Computed values

r²SCAN run on low-density a-InGaZnO4 (ρ = 4.75 g/cm³), In atom (bonded to 4 O at 2.03 to 2.09 Å), pristine, quenched model 4 (remark: such values missed their lab check, which had only other elements; a learned potential made the glass) finished: quadrupole coupling constant C_Q of ¹¹⁵In = 170 MHz, quadrupolar asymmetry = 0.38